LiHg2TlSe4 [I-42m] was studied in HISS, where its calculated band gap equals 1.18 eV.

Within HSEsol, La2Cu2GeZn [P-6m2] is found to have a calculated band gap of 0.00 eV.